HSE gives MnCr2SnO6 (space group R3) a highest spin magnetic moment among all atomic sites of 4.550 Bohr magnetons.